{"formula": "NbRuRhPt", "sg": "Pmmm, No. 47", "case": "cell parameters taken from MoRuRhPt", "xc": "optB88-vdW", "calculated Eg [eV]": 0.00}